Calculated properties

Compound & Symmetry & System & Method & Remark & Result \\
\hline
Mg3Zn4O7 & Imm2 & neutral vacant O site (Va_O) (site 3 of 4), periodic cell with 28 atoms & HSE06 hybrid DFT & - & calculated widest gap near the Fermi level 2.476 eV; calculated gap between filled and empty levels 2.476 eV \\
Pd8InAl2 & P-1 & neutral vacant Pd site (Va_Pd) (next to 3 Al, 1 In and 9 Pd), periodic cell with 33 atoms & DFT (PBEsol) & - & density of states within about 0.4 eV of the Fermi level 0.412 states/eV per atom \\
FeIr4Co3 & I4/mmm & neutral Fe-on-Ir antisite defect (Fe_Ir), periodic cell with 32 atoms & SOGGA & doubtful & net spin moment of the cell 23.66 μB \\
Ge13SiC2 & P1 & substitutional Pb impurity at the Ge site (Pb_Ge) (site 2 of 13), sublattice concentration 1/26 & r2SCAN meta-GGA & - & substitution energy 0.28 eV \\
FeRh2Ge(100) slab & I4/mmm & film thickness 5.9 Å & HSE06 hybrid DFT & - & work function 4.48 eV \\
LaRh2CoGa4 & R-3m & - & r2SCAN meta-GGA & - & lattice constant a 4.174 Å; lattice constant c 26.73 Å; density 8.431 g/cm³; mean distance to the nearest neighbour 2.579 Å; shortest distance between two atoms 2.462 Å \\
Y2RuCo(110) slab & Fm-3m & film thickness 14.1 Å & DFT (PBEsol) & - & density of states within about 0.2 eV of the Fermi level 0.949 states/eV per atom \\
SrPtAuSn2 & - & (100) thin film, film thickness ~9 Å, plane indexed on the ordered lattice & WC & - & work function 3.73 eV \\